Computed values

trigonal ordered W0.5Mo0.5Se2 in No. 164, at 3 GPa / GFN1-xTB (tight binding) / mh* (harmonic average over directions): 0.684 m0
trigonal ordered Al0.5Ga0.5P in No. 156 / GGA-PBE / mh* (harmonic average over directions): 0.315 m0
Rb2CaH2Cl2 in P4/mmm / PBE+D3(BJ) (remark: doubtful) / mh* (harmonic average over directions): 2.023 m0
monoclinic ordered Ge0.1875Si0.8125 in No. 6, -0.75% biaxial strain in the (001) plane / GFN1-xTB (tight binding) (remark: doubtful: the gap is so narrow that the bands may be inverted) / mh* (harmonic average over directions): 0.297 m0
Ba2SrTi3O9 in Cmmm, +3% biaxial strain in the (001) plane / GGA-PBE / mh* (harmonic average over directions): 1.210 m0
trigonal Cu2GaO4Sc in No. 164 / GGA-PBE (remark: doubtful) / mh* (harmonic average over directions): 1.307 m0 / elastic tensor component C33: 391.4 GPa
monoclinic Al2NbS8Ta in No. 5, +3% biaxial strain in the (001) plane / RPBE (remark: doubtful) / mh* (harmonic average over directions): 1.223 m0
cubic lithium bismuthide / GGA-PBE / mh* (harmonic average over directions): 0.214 m0
Ge3Si3N8 in R3, -0.5% uniaxial strain along [0001] / GGA-PBE (remark: doubtful) / mh* (harmonic average over directions): 1.450 m0
Ge3Hf3N8 in P-6, -1% biaxial strain in the (0001) plane / GGA-PBE / mh* (harmonic average over directions): 1.380 m0 / strain energy per atom: 2.553 meV atom⁻¹ / average in-plane stress (σxx + σyy)/2 (tensile > 0): -2.592 GPa
monoclinic GeO6Si2 in No. 5, +0.8% biaxial strain in the (001) plane / vdW-DF-C09 (remark: doubtful) / mh* (harmonic average over directions): 3.412 m0
orthorhombic ordered Sn0.5Si0.5O2 in No. 20 / r²SCAN (remark: doubtful) / mh* (harmonic average over directions): 3.930 m0